PBEsol ΔSCF on r2SCAN geometries predicts that P on O's site in InGaZnO4 [P2/m] (Ga and Zn ordered in rows, charge -1, on the O site with 1 Zn at 1.98 Å and 3 In at 2.15 to 2.17 Å, atom: Zn with 4 O at 2.00 to 2.10 Å and 1 P at 2.17 Å, 2.2 Å from the defect) (remark: such values missed their lab check, which had only other elements) has a Zn 2p core-level shift (CLS) referenced to the ideal bulk crystal of -0.19 eV.